Formula, System, Theory, Remark, Result
"tetragonal P42/nmc phase of ZrO2 with La on 6.25% of the cation sublattice, 1.56% of O sites vacant for charge compensation and a further 3.12% vacant without compensation", "stress-free, one quasi-random Zr30La2O61 cell", r2SCAN+rVV10, -, mean Born effective charge on La atoms 4.28 e; mean Born effective charge on Zr atoms 5.30 e; mean Born effective charge on O atoms -2.75 e
orthorhombic Pca2_1 ZrO2 with La and Ga on 6.25% and 6.25% of the cation sites and compensating V_O on 3.12% of the O sites, "stress-free, one quasi-random Zr28La2Ga2O62 cell", r2SCAN+rVV10, the polar phase is strongly distorted, mean Born effective charge on La atoms 4.24 e; mean Born effective charge on Zr atoms 5.31 e; mean Born effective charge on Ga atoms 3.47 e; mean Born effective charge on O atoms -2.65 e
tetragonal polymorph of Hf0.5Zr0.5O2 (P42/nmc) with 12.5% of its cation sites taken by La and 12.5% by Ta, "stress-free, one quasi-random Hf12Zr12La4Ta4O64 cell", r2SCAN+rVV10, "the tetragonal cell is distorted, and is tetragonal only on average; the atoms moved further after the cell was relaxed, which leaves some stress", mean Born effective charge on La atoms 4.29 e; mean Born effective charge on Hf atoms 5.32 e; mean Born effective charge on Zr atoms 5.41 e; mean Born effective charge on Ta atoms 6.09 e; mean Born effective charge on O atoms -2.66 e
"La- and Ta-codoped o-HfO2 (Pca2₁), La at 6.25% and Ta at 6.25% of the cation sublattice", "(001) film at -2% biaxial strain, one quasi-random Hf28La2Ta2O64 cell", r2SCAN+rVV10, -, mean Born effective charge on La atoms 4.37 e; mean Born effective charge on Hf atoms 5.23 e; mean Born effective charge on Ta atoms 6.21 e; mean Born effective charge on O atoms -2.62 e
"La,Al-codoped t-ZrO2 (P42/nmc) with 6.25% La and 6.25% Al on the cation sublattice and 3.12% of O sites vacant for charge compensation", "stress-free, one quasi-random Zr28La2Al2O62 cell", r2SCAN+rVV10, "the tetragonal cell is distorted, and is tetragonal only on average", mean Born effective charge on La atoms 4.27 e; mean Born effective charge on Zr atoms 5.34 e; mean Born effective charge on Al atoms 3.10 e; mean Born effective charge on O atoms -2.65 e
"P21/c Hf0.5Zr0.5O2 co-doped with 12.5% La and 6.25% Ce on the cation sublattice, charge-compensated by vacancies on 3.12% of O sites", "stress-free, one quasi-random Hf13Zr13La4Ce2O62 cell", r2SCAN+rVV10, -, mean Born effective charge on La atoms 4.29 e; mean Born effective charge on Hf atoms 5.11 e; mean Born effective charge on Zr atoms 5.26 e; mean Born effective charge on Ce atoms 5.35 e; mean Born effective charge on O atoms -2.62 e
"La-doped m-Hf0.5Zr0.5O2 (space group P21/c), 6.25 cat.% La, with 1.56% compensating and 3.12% uncompensated vacancies on the O sites", "stress-free, one quasi-random Hf15Zr15La2O61 cell", r2SCAN+rVV10, -, mean Born effective charge on La atoms 4.04 e; mean Born effective charge on Hf atoms 5.16 e; mean Born effective charge on Zr atoms 5.08 e; mean Born effective charge on O atoms -2.65 e
t-ZrO2:La (P42/nmc) with 6.25% La on the cation sublattice and 1.56% charge-compensating V_O on the O sublattice, "clamped to the polar phase's (111) plane at 0% biaxial strain, in its own lowest orientation, one quasi-random Zr30La2O63 cell", r2SCAN+rVV10, -, mean Born effective charge on La atoms 4.27 e; mean Born effective charge on Zr atoms 5.41 e; mean Born effective charge on O atoms -2.71 e
polar orthorhombic (Pca21) ZrO2 with La on 6.25% of the cation sites and Ta on 6.25% of the cation sites, "(001) film at -2% biaxial strain, one quasi-random Zr28La2Ta2O64 cell", r2SCAN+rVV10, -, mean Born effective charge on La atoms 4.39 e; mean Born effective charge on Zr atoms 5.40 e; mean Born effective charge on Ta atoms 6.31 e; mean Born effective charge on O atoms -2.69 e
"P21/c Hf0.5Zr0.5O2 co-doped with 3.12% La and 3.12% Sc on the cation sublattice, charge-compensated by vacancies on 1.56% of O sites", "stress-free, one quasi-random Hf15Zr15LaScO63 cell", r2SCAN+rVV10, -, mean Born effective charge on La atoms 4.32 e; mean Born effective charge on Hf atoms 5.17 e; mean Born effective charge on Zr atoms 5.22 e; mean Born effective charge on Sc atoms 4.00 e; mean Born effective charge on O atoms -2.61 e
"tetragonal (P42/nmc) ZrO2 with La on 6.25% of the cation sites, compensating vacancies on 1.56% of the O sites and uncompensated vacancies on 1.56% of the O sites", "stress-free, one quasi-random Zr30La2O62 cell", r2SCAN+rVV10, -, mean Born effective charge on La atoms 4.24 e; mean Born effective charge on Zr atoms 5.36 e; mean Born effective charge on O atoms -2.73 e
orthorhombic Pca2_1 ZrO2 with La and Ti on 6.25% and 3.12% of the cation sites and compensating V_O on 1.56% of the O sites, "stress-free, one quasi-random Zr29La2TiO63 cell", r2SCAN+rVV10, -, mean Born effective charge on La atoms 4.33 e; mean Born effective charge on Zr atoms 5.36 e; mean Born effective charge on Ti atoms 5.24 e; mean Born effective charge on O atoms -2.69 e
"La,Ge-codoped t-ZrO2 (P42/nmc) with 12.5% La and 6.25% Ge on the cation sublattice and 3.12% of O sites vacant for charge compensation", "stress-free, one quasi-random Zr26La4Ge2O62 cell", r2SCAN+rVV10, "the tetragonal cell is distorted, and is tetragonal only on average", mean Born effective charge on La atoms 4.23 e; mean Born effective charge on Zr atoms 5.38 e; mean Born effective charge on Ge atoms 3.87 e; mean Born effective charge on O atoms -2.65 e
t-Hf0.75Zr0.25O2:La (P42/nmc) with 12.5% La on the cation sublattice and 3.12% charge-compensating V_O on the O sublattice, "stress-free, one quasi-random Hf21Zr7La4O62 cell", r2SCAN+rVV10, "the tetragonal cell is distorted, and is tetragonal only on average; nearer to cubic than to tetragonal", mean Born effective charge on La atoms 4.23 e; mean Born effective charge on Hf atoms 5.23 e; mean Born effective charge on Zr atoms 5.38 e; mean Born effective charge on O atoms -2.65 e
Hf0.5Zr0.5O2 (polar orthorhombic Pca2₁) doped with La on 6.25% of the cation sublattice and charge-balanced by vacancies on 1.56% of O sites, "(111) film at 0% biaxial strain, one quasi-random Hf15Zr15La2O63 cell", r2SCAN+rVV10, -, mean Born effective charge on La atoms 4.30 e; mean Born effective charge on Hf atoms 5.23 e; mean Born effective charge on Zr atoms 5.29 e; mean Born effective charge on O atoms -2.64 e
"La-doped m-HfO2 (space group P21/c), 6.25 cat.% La, with 1.56% compensating and 3.12% uncompensated vacancies on the O sites", "stress-free, one quasi-random Hf30La2O61 cell", r2SCAN+rVV10, -, mean Born effective charge on La atoms 3.61 e; mean Born effective charge on Hf atoms 5.08 e; mean Born effective charge on O atoms -2.61 e